CaHf4Zn5 (space group P4/mmm); DFT (PBEsol); K$_0$ 99 GPa
tetragonal SrCuCrAs$_2$ (space group I$\bar{4}$m2, No. 119); DFT (PBEsol); K$_0$ 64 GPa
cubic ordered LuSe$_{0.75}$S$_{0.25}$ (space group Pm$\bar{3}$m, No. 221); DFT (PBEsol); K$_0$ 98 GPa
tetragonal CaAg$_2$GaS$_4$ (space group I$\bar{4}$2m, No. 121); DFT (PBEsol); K$_0$ 62 GPa
orthorhombic Cr$_2$Pd$_2$AgAu$_3$ (space group Fmmm, No. 69); r2SCAN meta-GGA; K$_0$ 141 GPa
monoclinic AlTe (space group C2/m, No. 12); r2SCAN+D3(BJ); K$_0$ 24 GPa
tetragonal MgCd$_2$HgSe$_4$ (space group I$\bar{4}$2m, No. 121); DFT (PBEsol); K$_0$ 51 GPa
cubic Ni$_2$In$_3$Sn (space group Pn$\bar{3}$m, No. 224); DFT (PBEsol); K$_0$ 95 GPa
cubic ScPt$_4$Au (space group F$\bar{4}$3m, No. 216); DFT (PBEsol); K$_0$ 212 GPa
ZrVAg (space group P4/nmm); PET-OMat-S (machine-learned potential); K$_0$ 100 GPa
orthorhombic Si$_3$Ge$_2$C (space group Cmc2$_1$, No. 36); r2SCAN meta-GGA; K$_0$ 117 GPa
hexagonal TiAuAl (space group P$\bar{6}$m2, No. 187); PET-OMat-S (machine-learned potential); K$_0$ 123 GPa